Computed values

formula  space group  method  result
orthorhombic copper germanate  -  DFT-PBEsol  spin magnetic moment of Cu 0.55 μ_B
CuV2S4  Fd-3m  optB86b-vdW  spin magnetic moment of Cu 0.00 μ_B; spin magnetic moment of V 1.09 μ_B